First-principles data

SiCl3N(C(CH3)(NCH3))(CH3) adsorbed on Si-terminated MnP-type RhSi(011) (axes b < a < c) by rev-vdW-DF2 (remark: this method missed its lab check on binding energies; a lower, chelated state may have been missed) => harmonic free energy of adsorption at 10 Pa (200 °C) 0.27 eV, harmonic free energy of adsorption at 10 Pa (300 °C) 0.58 eV, harmonic free energy of adsorption at 10 Pa (400 °C) 0.89 eV
CH3Cl adsorbed on Mo(111) by rev-vdW-DF2 (remark: this method missed its lab check on binding energies) => harmonic free energy of adsorption at 10 Pa (200 °C) 0.45 eV, harmonic free energy of adsorption at 10 Pa (300 °C) 0.66 eV, harmonic free energy of adsorption at 10 Pa (400 °C) 0.86 eV
H2 adsorbed on Ni(111) by optB88-vdW//rev-vdW-DF2 (remark: the same calculation in rev-vdW-DF2 missed its lab check on binding energies) => harmonic free energy of adsorption at 10 Pa (200 °C) 0.72 eV, harmonic free energy of adsorption at 10 Pa (300 °C) 0.91 eV, harmonic free energy of adsorption at 10 Pa (400 °C) 1.09 eV
Al(N(CH₃)₂)F₂ adsorbed on Al-terminated Al₃Ta(110) by r²SCAN+rVV10//rev-vdW-DF2 (remark: the same calculation in rev-vdW-DF2 missed its lab check on binding energies) => harmonic free energy of adsorption at 10 Pa (200 °C) -1.60 eV, harmonic free energy of adsorption at 10 Pa (300 °C) -1.31 eV, harmonic free energy of adsorption at 10 Pa (400 °C) -1.03 eV
SiI₄ on Si-terminated C54-TiSi₂(111) by optB88-vdW//rev-vdW-DF2 (remark: the same calculation in rev-vdW-DF2 missed its lab check on binding energies) => harmonic free energy of adsorption at 10 Pa (200 °C) 0.44 eV, harmonic free energy of adsorption at 10 Pa (300 °C) 0.70 eV, harmonic free energy of adsorption at 10 Pa (400 °C) 0.96 eV
Al(CH₃CH(CH₃)O)Cl₂ adsorbed on Al-terminated Al₃Ti(110) by RPBE//rev-vdW-DF2 (remark: the same calculation in rev-vdW-DF2 missed its lab check on binding energies) => harmonic free energy of adsorption at 10 Pa (200 °C) -0.05 eV, harmonic free energy of adsorption at 10 Pa (300 °C) 0.24 eV, harmonic free energy of adsorption at 10 Pa (400 °C) 0.52 eV
Cu(hfac)(cod) adsorbed on Al-terminated θ-CuAl2(001), cod: 1,5-cyclooctadiene, hfac: hexafluoroacetylacetonate by RPBE//rev-vdW-DF2 (remark: the same calculation in rev-vdW-DF2 missed its lab check on binding energies; a bond is so stretched that an adsorbate may be little more than its pieces; some starts fell apart, so it may be short-lived) => harmonic free energy of adsorption at 10 Pa (200 °C) 0.72 eV, harmonic free energy of adsorption at 10 Pa (300 °C) 1.03 eV, harmonic free energy of adsorption at 10 Pa (400 °C) 1.34 eV
cyclo[CH₂CH₂CH₂CHCH] surface species on rhodium (111) by rev-vdW-DF2 (remark: this method missed its lab check on binding energies) => harmonic free energy of adsorption at 10 Pa (200 °C) -0.17 eV, harmonic free energy of adsorption at 10 Pa (300 °C) 0.10 eV, harmonic free energy of adsorption at 10 Pa (400 °C) 0.37 eV
Hdmap adsorbed on Ni/Si-terminated NiSi(111), Hdmap: 1-dimethylamino-2-propanol by r²SCAN+rVV10//rev-vdW-DF2 (remark: the same calculation in rev-vdW-DF2 missed its lab check on binding energies) => harmonic free energy of adsorption at 10 Pa (200 °C) -0.10 eV, harmonic free energy of adsorption at 10 Pa (300 °C) 0.18 eV, harmonic free energy of adsorption at 10 Pa (400 °C) 0.45 eV
RhCl(PF3)2 adsorbed on Al/Rh-terminated RhAl(110) by rev-vdW-DF2 (remark: this method missed its lab check on binding energies; some starts fell apart, so it may be short-lived) => harmonic free energy of adsorption at 10 Pa (200 °C) -1.69 eV, harmonic free energy of adsorption at 10 Pa (300 °C) -1.42 eV, harmonic free energy of adsorption at 10 Pa (400 °C) -1.14 eV
CF₄* on Ir(211) by r²SCAN+rVV10//rev-vdW-DF2 (remark: the same calculation in rev-vdW-DF2 missed its lab check on binding energies) => harmonic free energy of adsorption at 10 Pa (200 °C) 0.77 eV, harmonic free energy of adsorption at 10 Pa (300 °C) 0.97 eV, harmonic free energy of adsorption at 10 Pa (400 °C) 1.17 eV
Si-terminated MoSi₂(101̄1) slab (hexagonal bulk structure) with MoOCl₄ adsorbed by rev-vdW-DF2 (remark: this method missed its lab check on binding energies) => harmonic free energy of adsorption at 10 Pa (200 °C) -1.81 eV, harmonic free energy of adsorption at 10 Pa (300 °C) -1.52 eV, harmonic free energy of adsorption at 10 Pa (400 °C) -1.24 eV
cyclic fragment cyclo[C(CHCH₃)CHCHCHCH] on Ni-terminated δ-Ni₂Si(100), indexed with b < a < c by r²SCAN+rVV10//rev-vdW-DF2 (remark: the same calculation in rev-vdW-DF2 missed its lab check on binding energies) => harmonic free energy of adsorption at 10 Pa (200 °C) -1.58 eV, harmonic free energy of adsorption at 10 Pa (300 °C) -1.29 eV, harmonic free energy of adsorption at 10 Pa (400 °C) -1.00 eV
cyclo[C(CH₂CH₃)CH₂CH₂CHCHCH] surface species on ruthenium (101̄5) by RPBE//rev-vdW-DF2 (remark: the same calculation in rev-vdW-DF2 missed its lab check on binding energies) => harmonic free energy of adsorption at 10 Pa (200 °C) -0.02 eV, harmonic free energy of adsorption at 10 Pa (300 °C) 0.27 eV, harmonic free energy of adsorption at 10 Pa (400 °C) 0.56 eV
Al(CH₃CH(CH₂)CH₃)F₂ fragment on the aluminum/Co-terminated CoAl(110) surface by optB88-vdW//rev-vdW-DF2 (remark: the same calculation in rev-vdW-DF2 missed its lab check on binding energies) => harmonic free energy of adsorption at 10 Pa (200 °C) -0.62 eV, harmonic free energy of adsorption at 10 Pa (300 °C) -0.33 eV, harmonic free energy of adsorption at 10 Pa (400 °C) -0.04 eV
Si₃H₈* on mixed Ru/Si-terminated RuSi(110) (CsCl structure) by rev-vdW-DF2 (remark: this method missed its lab check on binding energies; an adsorbate has partly split) => harmonic free energy of adsorption at 10 Pa (200 °C) -2.35 eV, harmonic free energy of adsorption at 10 Pa (300 °C) -2.03 eV, harmonic free energy of adsorption at 10 Pa (400 °C) -1.72 eV